First-principles data

compound, case, method, remark, ε(+2/+1) − E_VBM (monolayer WS2) [eV]
W_Hf near the amorphous HfO2/WS2 monolayer heterointerface, "site in the amorphous HfO2 film, 2.3 Å off interface 1, CN = 6 (O)", TASK, one site in one model; one charge is only metastable; not converged with the cell's size; the same calculation in HSE06 missed its lab check, 2.79